First-principles data

Calculations on Sc2RuAu (Fm-3m) with LAK yield a near-Fermi-level density of states (DOS, window half-width ≈ 0.2 eV) of 0.565 states/eV per atom and a mean magnitude of the group velocity on the Fermi surface of 5.825 10⁵ m/s.
With TM, we obtain for VCrB2 (Amm2) (fixed TiVB2 cell) a near-Fermi-level density of states (DOS, window half-width ≈ 0.2 eV) of 0.623 states/eV per atom and a mean magnitude of the group velocity on the Fermi surface of 3.067 10⁵ m/s.
Calculations on Ti3Co2Cu (P4/mmm) with HSEsol yield a near-Fermi-level density of states (DOS, window half-width ≈ 0.2 eV) of 0.843 states/eV per atom, a second-order elastic constant C11 of 93.44 GPa, a second-order elastic constant C12 of 302.7 GPa, a second-order elastic constant C13 of 173.2 GPa, a second-order elastic constant C33 of 231.1 GPa and a second-order elastic constant C44 of 54.73 GPa.
With HSE, we obtain for Ta2RuCo3Ni2 (Cmmm) a near-Fermi-level density of states (DOS, window half-width ≈ 0.2 eV) of 0.323 states/eV per atom, a DOS spin polarization near EF of -1.45 % and a largest on-site spin moment of 1.730 μB.
With HSE, we obtain for CoRh4 (I4/m) (fixed IrRh4 cell) a near-Fermi-level density of states (DOS, window half-width ≈ 0.2 eV) of 0.702 states/eV per atom, a DOS spin polarization near EF of 4.19 % and a largest on-site spin moment of 2.537 μB.
With vdW-DF2, we obtain for CrPSiO (Pmc21) (remark: not the ground state) a near-Fermi-level density of states (DOS, window half-width ≈ 0.2 eV) of 0.578 states/eV per atom, a DOS spin polarization near EF of -31.40 % and a largest on-site spin moment of 3.521 μB.
Calculations on γ-MoC (P-6m2) (-2% uniaxial strain along [1-100]) with SCAN yield a near-Fermi-level density of states (DOS, window half-width ≈ 0.2 eV) of 0.196 states/eV per atom, a mean magnitude of the group velocity on the Fermi surface of 5.795 10⁵ m/s, a strain energy of 7.252 meV/atom and a tension-positive uniaxial stress of -12.04 GPa.
With GGA-PBEsol, we obtain for ordered InP0.2As0.8 (I4/mmm) a near-Fermi-level density of states (DOS, window half-width ≈ 0.2 eV) of 0.521 states/eV per atom.
Calculations on TiNiGe (P-62m) (pressure: 20 GPa) with HSE yield a near-Fermi-level density of states (DOS, window half-width ≈ 0.2 eV) of 0.306 states/eV per atom.
With HSE03, we obtain for Ti2Mo3 (R-3m) (on the lattice of V2Mo3) a near-Fermi-level density of states (DOS, window half-width ≈ 0.2 eV) of 0.715 states/eV per atom.
With SCAN+rVV10, we obtain for Ag4In3Sb (Cmmm) (remark: doubtful) a near-Fermi-level density of states (DOS, window half-width ≈ 0.2 eV) of 0.394 states/eV per atom.
With GGA-PBEsol, we obtain for FePtF6 (R-3) a near-Fermi-level density of states (DOS, window half-width ≈ 0.2 eV) of 0.301 states/eV per atom, a DOS spin polarization near EF of -99.98 % and a largest on-site spin moment of 3.736 μB.
With r²SCAN, we obtain for LaIrAg (Imma) (fixed LaIrCu cell) a near-Fermi-level density of states (DOS, window half-width ≈ 0.2 eV) of 0.414 states/eV per atom.
With WC, we obtain for ordered Si0.5Sn0.5 (Pm-3m) a near-Fermi-level density of states (DOS, window half-width ≈ 0.2 eV) of 0.547 states/eV per atom and a mean magnitude of the group velocity on the Fermi surface of 13.35 10⁵ m/s.
With GGA-PBEsol, we obtain for Zr2FeIr2CoAl2 (P-4m2) (fixed Ti2FeIr2CoAl2 cell) a near-Fermi-level density of states (DOS, window half-width ≈ 0.2 eV) of 0.360 states/eV per atom, a DOS spin polarization near EF of -8.78 % and a largest on-site spin moment of 0.758 μB.
With LDA (VWN), we obtain for Au7Ni2 (P-31m) (remark: doubtful: the average over energy may be far from the value at the Fermi level itself, and can even change the other way) a near-Fermi-level density of states (DOS, window half-width ≈ 0.2 eV) of 0.621 states/eV per atom.
With GGA-PBEsol, we obtain for inverse Heusler Ti2FeGa (F-43m) a near-Fermi-level density of states (DOS, window half-width ≈ 0.2 eV) of 1.633 states/eV per atom and a mean magnitude of the group velocity on the Fermi surface of 1.546 10⁵ m/s.
With HSE, we obtain for Sc4BiSe3 (Pmmm) (+1.2% uniaxial strain along [010]) a near-Fermi-level density of states (DOS, window half-width ≈ 0.2 eV) of 0.454 states/eV per atom, a strain energy of 1.775 meV/atom and a tension-positive uniaxial stress of 2.079 GPa.
With r²SCAN, we obtain for In2CuSn (Fm-3m) (pressure: 4 GPa) a near-Fermi-level density of states (DOS, window half-width ≈ 0.2 eV) of 0.502 states/eV per atom.
With optB86b-vdW, we obtain for Ni2Se3 (R-3) ((0001) in-plane biaxial strain of -1.5%, no out-of-plane cell relaxation) a near-Fermi-level density of states (DOS, window half-width ≈ 0.2 eV) of 0.604 states/eV per atom.
With r²SCAN+SOC, we obtain for Ta3Cr2Mo4 (P-3m1) a near-Fermi-level density of states (DOS, window half-width ≈ 0.2 eV) of 0.560 states/eV per atom.
With r²SCAN, we obtain for Re2GaC (P63/mmc) (pressure: 5 GPa) a near-Fermi-level density of states (DOS, window half-width ≈ 0.2 eV) of 0.751 states/eV per atom.
Calculations on SnAu2InBi (P3m1) with r²SCAN yield a near-Fermi-level density of states (DOS, window half-width ≈ 0.2 eV) of 0.345 states/eV per atom.
With rVV10, we obtain for In3Se4 (R-3m) a near-Fermi-level density of states (DOS, window half-width ≈ 0.2 eV) of 0.188 states/eV per atom.
With SCAN+rVV10, we obtain for LaYFe2CGe2 (Cm) (uniaxial strain ε = +1% along [100]) a near-Fermi-level density of states (DOS, window half-width ≈ 0.2 eV) of 0.493 states/eV per atom.
With HISS, we obtain for Pd4NiCuSn2 (Pmmm) a near-Fermi-level density of states (DOS, window half-width ≈ 0.2 eV) of 0.293 states/eV per atom.
With HSEsol, we obtain for ScCr2Ge2 (I4/mmm) ((001) plane strained biaxially by -1%) a near-Fermi-level density of states (DOS, window half-width ≈ 0.2 eV) of 0.252 states/eV per atom, a largest on-site spin moment of 3.445 μB, a strain energy of 1.936 meV/atom and an average in-plane stress (tensile positive) of -1.898 GPa.
Calculations on Fe3Ir (P63/mmc) ((0001) plane strained biaxially by +1.5%) with vdW-DF3-opt2 yield a near-Fermi-level density of states (DOS, window half-width ≈ 0.2 eV) of 1.255 states/eV per atom.
Calculations on FeNi5 (Cmmm) with GGA-PBEsol yield a near-Fermi-level density of states (DOS, window half-width ≈ 0.2 eV) of 0.966 states/eV per atom, a DOS spin polarization near EF of -67.78 % and a largest on-site spin moment of 2.768 μB.
Calculations on Ti4RuAu (P4/mmm) (fixed Zr4RuAu cell) with rMS-RPBEl yield a near-Fermi-level density of states (DOS, window half-width ≈ 0.2 eV) of 0.779 states/eV per atom.
With r²SCAN, we obtain for Hf5AlRh4 (P4/mmm) (pressure: 3 GPa) a near-Fermi-level density of states (DOS, window half-width ≈ 0.2 eV) of 0.741 states/eV per atom.
Calculations on TaNbN2 (P3m1) with GGA-PBEsol yield a near-Fermi-level density of states (DOS, window half-width ≈ 0.2 eV) of 0.251 states/eV per atom.